Calculated properties

formula	space group	system	functional	remark	result
alpha-Si<sub>3</sub>N<sub>4</sub>	-	Fe<sub>Si</sub>, Wyckoff position 6c, coordinated by 4 N at an average distance of 1.74 Å, most favourable growth conditions, Δμ_Fe = 0 eV and Δμ_Si = -1.6 eV relative to the elemental phases	r2SCAN with HSE06 band edges	not checked against measurements	formation energy (charge +1, Fermi level at VBM) 2.49 eV; formation energy (charge 0, Fermi level at VBM) 3.21 eV; formation energy (charge -1, Fermi level at VBM) 4.89 eV; formation energy (charge -2, Fermi level at VBM) 9.23 eV; formation energy with the Fermi level at midgap 1.83 eV
In<sub>3</sub>AlAs<sub>4</sub>	P-43m, #215	O<sub>i</sub>, ordered phase of the alloy, optimal growth conditions for incorporation, O chemical potential -4.8 eV relative to its elemental reference	r2SCAN+rVV10 with HSE06 band edges	a lower state may be missing; the defect may not keep this charge in a larger cell; not checked against measurements	formation energy (charge +1, Fermi level at VBM) 3.42 eV